Simulation summary

formula & symmetry & case & functional & average volume per atom [Å³ per atom] \\
\hline
Co4Hf4Ge7 & I4/mmm & +0.5% biaxial strain in the (001) plane & PET-OMat-S (machine-learned potential) & 15.2 \\